DFT results

tetragonal Y2AuO2 in I4/mmm | r2SCAN+rVV10 | E_form -2.9 eV atom⁻¹
rhombohedral MgZn4SeTe4 in R3m | LAK | calculated minimum vertical band gap 1.467 eV
orthorhombic CaSrGaSi in Amm2 | HSE03 | DOS within ~0.2 eV of EF 0.283 states/eV per atom
In2B4As3Sb3 in P3m1 | r2SCAN | V/N 21 Å^3/atom
rhombohedral Pd3Cd in R-3m | HSE06 | DOS within ~0.4 eV of EF 0.615 states/eV per atom | maximum zone-centre vibrational frequency of the computational cell 196.4 cm⁻¹
tetragonal Y2VAsO8 in I-4m2 | HSE06 (remark: doubtful: it includes the strain energy of another functional's geometry) | mixing energy relative to YVO4 and YAsO4 in the I41/amd structure -0.164 meV per atom
TeO2 in Pmc21 | rVV10 | lowest optical phonon frequency at Γ (imaginary shown as negative) -52.92 cm⁻¹
tetragonal BaAg2Se2 in I4_1/amd | Hartree-Fock | lowest optical phonon frequency at Γ (imaginary shown as negative) 25.87 cm⁻¹